[HSE06 on r2SCAN geometries] InSb (space group F-43m) doped with 4.5×10²⁰ cm⁻³ Ca occupying 3.12% of the In sublattice, without spin-orbit coupling, r2SCAN+rVV10 cell size and shape kept as before doping, periodically spaced neutral dopants (remark: not checked against measurements): ratio of free-hole concentration to dopant concentration = 1, calculated undoped band-gap energy E_g0 = 0.317 eV
[harmonic transition-state theory on rev-vdW-DF2] AlHCl₂* dissociating to AlCl₂* + H* on Al/Cu-terminated η2-CuAl(001) (b < c < a) (remark: this method missed its lab check on barriers): log10 of the forward rate constant in s⁻¹ at 200 °C = 5.4, log10 of the forward rate constant in s⁻¹ at 300 °C = 6.8, log10 of the forward rate constant in s⁻¹ at 400 °C = 7.7, base-10 logarithm of the per-site reverse rate constant in s⁻¹ at 300 °C and unit coverages = 8.9, log10 of the reactive sticking coefficient at 300 °C = 0.0
[HISS + one-dimensional multiphonon theory with HSE06 coupling] InGaZnO₄ (No. 10), Sn-Zn pair (SnGa–ZnGa), ordered-cation model, N↑ − N↓ equivalent to 1 μB at q = +1 and 0 μB at q = 0 (remark: from an extrapolated curve; near or past the s-wave limit, so it only shows fast capture; such values missed their lab check badly, and real capture can be far faster): hole-capture cross section of the 0 charge state at 300 K, direct multiphonon process = 1.1e-14 cm²
[HSE06] N_O defect near the interface of SiO₂ with the polar faces of GaN, 0.7 Å from the Ga-face GaN (0001) interface (interface 1) into the amorphous SiO₂, bonded to 2 Ga + 1 Si (remark: one site in one model; this method missed its lab check): ε(0/-1) − E_VBM, a-SiO₂ = 2.98 eV, separation between the amorphous SiO₂ conduction-band edge and the 0/-1 trap level, E_C − E_t = 4.49 eV
[PBEsol ΔSCF on r2SCAN geometries] zinc-blende CdTe (No. 216), F-vacancy pair (FTe–VCd), charge +1, atom: F with 2 Cd at 2.20 Å, part of the defect (remark: such values missed their lab check, which had only other elements): F 1s core-level shift with respect to F_Te in the +1 charge state = -0.05 eV
[HSE06 ΔSCF on r2SCAN+rVV10 geometries] bare InAs(110), F atom (in F5W; bonded to W; F-W 1.89 Å) of the adsorbed product of the step WF6 → WF5* + F*, coverage 0.64 per nm² (remark: its lab check passed, but had no case like this; the product may have lower forms; less sure, as electrons probably drifted into a level that the hole pulls down): binding energy E_b of the fluorine 1s level with respect to the vacuum level of the surface without adsorbates (calibrated to one measured line) = 689.09 eV
[r2SCAN-D4/SMD//B3LYP-D4] aqueous cleavage of the Si-Ge bond of Si(OH)2-Ge on an edge of a ten-atom cage cut from silicon and capped with H, as on a (100) face, with Si elsewhere (a cluster model of SiGe) by HF, 3 added explicit waters, c(etchant) = 1 mol/L, along the associative path (remark: this method missed its lab check; the change with temperature is unreliable; ωB97M-V's barriers for Ge and SiGe are far above those from measured etch rates): log10 of the reaction rate per bond in 1/s from the Eyring equation at 80 °C with 1 M etchant = 4.3
[r2SCAN] RuAl (No. 221), Mn_Al-O_i pair, CsCl prototype, 108-site cell, d = 4.50 Å, non-overlapping host neighbour shells, O neighbours: 2 Al + 3 Ru (remark: not checked against measurements; the lone Mn would take another site where the host is poor in Ru): E_bind (> 0 attractive, < 0 repulsive) = 0.016 eV